Simulation summary

Within LDA, an ultrathin sheet of monoclinic SnGeS₄ [P2/m] (2 monolayers) is found to have a conduction band minimum below the vacuum level of 5.7 eV.

rhombohedral HfSiC₂(11-20) surface [R3m] (6.6-Å-thick slab) was studied in HSE06@PBE, where its conduction band minimum below the vacuum level equals 2.6 eV.